First-principles data

[r2SCAN on HSE06 geometries] cubic yttrium(III) oxide [Ia-3, cubic], H in an interstitial position neighboring H in an interstitial position (H_i–H_i), charge -1, spin 1/2, about C3 symmetry, nucleus: Y with 6 O at 2.29 Å and 1 H at 2.49 Å, 2.49 Å from the atom with the most spin (remark: this charge is never the stable one; the isotropic part lacks core polarization): isotropic HFCC of ⁸⁹Y = 7.10 MHz, ⁸⁹Y dipolar hyperfine coupling constant T (A∥ = A_iso + 2T) = -0.45 MHz
[DD-PBE0 on HSE06 geometries] α-Al2O3 [R-3c], F on O's site next to Y on Al's site, charge 0, spin 1/2, about C1 symmetry, nucleus: Y with 6 O at 2.08 to 2.97 Å and 1 F at 2.12 Å, part of the defect and with the most spin (remark: hardly checked against measurements for such a metal; this charge is never the stable one; the orbital term is left out, and may be large; the isotropic part lacks core polarization): isotropic HFCC of ⁸⁹Y = -52.1 MHz, ⁸⁹Y dipolar hyperfine coupling constant T (A∥ = A_iso + 2T) = -6.46 MHz
[DD-PBE0 on HSE06 geometries] HfZrO4 [Pc], Ta on Hf's site next to Y on Zr's site, polar orthorhombic phase, Hf and Zr in alternate (001) planes, charge -1, spin 1/2, about C1 symmetry, nucleus: Y with 7 O at 2.19 to 2.37 Å, part of the defect, 3.71 Å from the atom with the most spin (remark: hardly checked against measurements for such a metal; the isotropic part lacks core polarization): isotropic HFCC of ⁸⁹Y = -0.09 MHz, ⁸⁹Y dipolar hyperfine coupling constant T (A∥ = A_iso + 2T) = -0.10 MHz
[r2SCAN on HSE06 geometries] hexagonal La2O3 [P-3m1], Ge on La's site next to Y on La's site, charge 0, spin 1/2, about Cs symmetry, nucleus: Y with 7 O at 2.24 to 2.55 Å, part of the defect, 3.41 Å from the atom with the most spin (remark: this charge is never the stable one; the isotropic part lacks core polarization): isotropic HFCC of ⁸⁹Y = -2.12 MHz, ⁸⁹Y dipolar hyperfine coupling constant T (A∥ = A_iso + 2T) = -0.11 MHz
[DD-PBE0 on HSE06 geometries] baddeleyite (zirconium oxide), F-for-O substitution neighboring an Y-for-Zr substitution (FO–YZr), charge +1, spin 1/2, on the O site with 3 Zr at a mean 2.09 Å, about C1 symmetry, nucleus: Y with 6 O at 2.17 to 2.40 Å and 1 F at 2.23 Å, part of the defect, 2.4 Å from the atom with the most spin (remark: the isotropic part lacks core polarization): isotropic HFCC of ⁸⁹Y = 1.78 MHz, ⁸⁹Y dipolar hyperfine coupling constant T (A∥ = A_iso + 2T) = -0.75 MHz
[HSE06] hafnium(IV) silicate (HfSiO4) [I41/amd, tetragonal], B-for-Si substitution neighboring an Y-for-Hf substitution (BSi–YHf), charge -1, spin 1/2, about Cs symmetry, nucleus: Y with 8 O at 2.22 to 2.44 Å, part of the defect, 2.44 Å from the atom with the most spin (remark: the isotropic part lacks core polarization): isotropic HFCC of ⁸⁹Y = -10.9 MHz, ⁸⁹Y dipolar hyperfine coupling constant T (A∥ = A_iso + 2T) = -2.80 MHz
[r2SCAN on HSE06 geometries] α-quartz germanium oxide [P3121, trigonal], Y-for-Ge substitution (YGe), charge +2, spin 3/2, about C1 symmetry, nucleus: Y with 7 O at 1.98 to 2.81 Å, part of the defect, 3.3 Å from the atom with the most spin (remark: a lower, rearranged state exists; a state with opposed spins is lower; the ground state is unsure; the isotropic part lacks core polarization): isotropic HFCC of ⁸⁹Y = 3.86 MHz, ⁸⁹Y dipolar hyperfine coupling constant T (A∥ = A_iso + 2T) = -0.19 MHz
[DD-PBE0 on HSE06 geometries] zirconium(IV) silicate (ZrSiO4) [I41/amd, tetragonal], Y-for-Zr substitution (YZr), charge 0, spin 1/2, about C1 symmetry, nucleus: Y with 8 O at 2.22 to 2.39 Å, part of the defect, 4.83 Å from the atom with the most spin (remark: the defect's images may have set the spin's place; the isotropic part lacks core polarization): isotropic HFCC of ⁸⁹Y = -1.82 MHz, ⁸⁹Y dipolar hyperfine coupling constant T (A∥ = A_iso + 2T) = -0.68 MHz